Calculated properties

PBEsol on r²SCAN geometries predicts that vacancy-mediated tantalum diffusion in ruthenium monosilicide (RuSi) (space group Pm-3m, No. 221) (replacing silicon, with a silicon-site vacancy as its partner) (remark: the same calculation in r2SCAN missed its lab check; may not be converged with the cell's size) has an activation energy for diffusion with a frozen-in vacancy concentration of 4.14 eV.